Calculated properties

Task: estimate the r2SCAN-D4//ωB97X-D3(BJ) result for dissociative electron attachment to gas-phase NbS producing Nb⁻ and S (remark: not checked against measurements; an atom's spin-orbit lowering may be too small).
Answer: thermodynamic threshold energy at 0 K 4.92 eV

Task: estimate the DFT-r2SCAN result for an ordinary C–C bond in the vicinity of the interface of SiO₂ with the polar surfaces of 4H-SiC (model 4) (1.1 Å into the 4H-SiC from interface 1, the Si face, (0001), of 4H-SiC against SiO2, total charge 0, reaction: C-C + H2 → C-H + H-C) (remark: one path at one site in one model; only H's modes are counted; not checked against measurements).
Answer: ΔE_ZPE‡ (forward, H) 0.020 eV, ZPE correction to E_a,fwd with D in place of H 0.014 eV, ΔE_ZPE,rev (H) -0.225 eV, zero-point shift of the backward barrier, ²H -0.159 eV, ZPE correction to the reaction energy (H) 0.244 eV and ZPE correction to the reaction energy (D) 0.173 eV

Task: estimate the DFT-r2SCAN result for tetragonal P42/nmc HfO₂ with Gd substituting 12.5% of the cation sites and charge-compensating vacancies on 3.12% of the O sites (coherent with the (001) plane of the polar phase at 0% biaxial strain, in its own most stable orientation, one SQS supercell (Hf₂₈Gd₄O₆₂)) (remark: not checked against measurements; the tetragonal cell is distorted, and is tetragonal only on average).
Answer: shortest edge length of the pseudo-cubic unit cell 5.077 Å, intermediate edge length of the pseudocubic cell 5.138 Å and longest pseudocubic axis 5.274 Å

Task: estimate the DFT-r2SCAN result for an O atom (bonded to 1 In, 1 Ga and 1 Zn; 3.26 Å from the defect) at interstitial H (charge -1; as H on metal; nearest metals Zn at 1.8 Å, Zn at 2.0 Å, Ga at 2.0 Å, Ga at 2.8 Å and Zn at 3.1 Å) in amorphous InGaZnO₄ quenched at 3 K/ps (remark: such values missed their lab check; a learned potential made the glass; usually not the lowest form at this charge).
Answer: ¹⁷O C_Q 5.82 MHz and quadrupolar asymmetry parameter η_Q 0.21

Q: What does RPBE on rescaled rev-vdW-DF2 geometries give for a single zinc atom substituted into the ruthenium lattice 4.6 Å beneath the (101̄0) face (remark: the same calculation in rev-vdW-DF2 missed its lab check on pure metals)?
A: The Zn-for-Ru substitution energy vs. solid zinc and ruthenium is 0.47 eV.

Task: estimate the r2SCAN on r2SCAN+rVV10 geometries result for an unsupported 5-cation-layer Hf₀.₅Zr₀.₅O₂ (1̄11) slab cleaved from the monoclinic P21/c phase (interleaved Hf and Zr planes, top and bottom surfaces each with 4 HF adsorbed per 44 Å² cell) (remark: not checked against measurements; sensitive to the arrangement of H).
Answer: magnitude of the vacuum potential step across the slab 0.10 eV

Q: What does TASK on r2SCAN geometries give for GaAs:Si (F-43m, N_Si = 3.4×10²⁰ cm⁻³, 1.56% of As sites) (non-SOC calculation, ordered array of neutral impurities, host at its undoped r2SCAN lattice constants) (remark: not checked against measurements)?
A: The host-core-aligned shift of the valence band maximum (VBM) with doping is 0.070 eV, the band-unfolding weight of the VBM state is 95 %, the percentage contribution of silicon to the valence band maximum (VBM) is 2.6 %, the ΔE_C on doping (host-core aligned) is 0.043 eV, the spectral weight retained by the conduction band edge is 97 % and the CBM weight on Si is 0.2 %.

Q: What does transition-state theory on HSE06-D3(BJ)//r2SCAN+rVV10 give for the reaction SiH3CH3(g) + H* → SiH2CH3* + H2(g) (exchange with a surface group; the two bonds swap partners) at a surface Ge atom next to Ge on (001)-oriented silicon with a chemisorbed hydrogen adlayer (2×1 reconstruction) (2.36 nm² supercell) (remark: not checked against measurements)?
A: The log10 of the reaction rate per free site (s⁻¹) from the gas phase at 1 Torr and 400 °C is -9.9, the log10 of the reaction rate per free site (s⁻¹) from the gas phase at 1 Torr and 600 °C is -6.8, the log10 of the reaction rate per free site (s⁻¹) from the gas phase at 1 Torr and 800 °C is -4.8, the log10 of the reaction rate per free site (s⁻¹) from the gas phase at 1 Torr and 1000 °C is -3.4, the log10(k_f/s⁻¹) at 400 °C starting from the adsorbed pre-reaction complex is -2.2 and the log10(k_f/s⁻¹) at 600 °C starting from the adsorbed pre-reaction complex is 1.3.

Task: estimate the PBE0-D3(BJ)//ωB97X-D3(BJ) result for the gas-phase addition Ta((CH3)3CN)(N(CH3)2)3 + SiH4 → TaH(SiH3NC(CH3)3)(N(CH3)2)3 (remark: not checked against measurements).
Answer: ΔH_rxn at 298 K -19.7 kJ/mol

Task: estimate the DFT-PBEsol result for a rocksalt (RS) Al₀.₆₇Sc₀.₃₃N supercell with substitutional doping of 8.33 Ca per 100 cations and 8.33 O per 100 anions (cell and ions relaxed to zero stress, single Al₂₈Sc₁₆Ca₄N₄₄O₄ SQS cell) (remark: not checked against measurements).
Answer: a-axis lattice constant 4.283 Å

Task: estimate the one-shot HSE06 on r2SCAN+rVV10 orbitals and geometries result for a slab model of the antipolar orthorhombic Pbca HfO₂ (011) surface (free-standing, 8 cation layers) (planes indexed using lattice constants 10.0, 5.2, 5.0 Å, after adsorption of 3 H₂O on each face of the 72 Å² cell) (remark: not checked against measurements; sensitive to the arrangement of H).
Answer: ionization energy shift with respect to the bare film (referenced to the bulk band edge, average of both faces) -0.11 eV

Task: estimate the r2SCAN+rVV10 result for the reaction HCl(g) → Cl(surface) + 1/2 H2(g) on Al(110) surface carrying 6.7 adsorbed chlorine atoms per nm², with no termination before adsorption (0.90 nm² surface cell) (remark: this method missed its lab check).
Answer: average reaction energy from zero to this coverage -1.53 eV